Simulation summary

When a surface Hf atom (bonded to 6 O, and to S of the adsorbate; 1.1 Å below the adsorbate-free surface's top heavy atom) beside intact adsorbed EtSH on hydroxylated monoclinic HfO2(001), with 7.6 bridging OH per nm² (coverage 0.95 per nm²) is calculated with HSE06 ΔSCF on r²SCAN+rVV10 geometries (remark: its lab check passed, but had no case like this; its calibration, in a metal, may not carry over; less sure for a transition metal in a compound), the E_B(Hf 4f7/2) (adsorbate-free surface E_vac = 0, calibrated to one experimental line) is 21.33 eV.